- orthorhombic Cu₃VSe₄ (copper vanadium selenide) [Pmn2₁, #31], neutral missing copper atom, Cu-rich: DFT-r2SCAN E_f 0.49 eV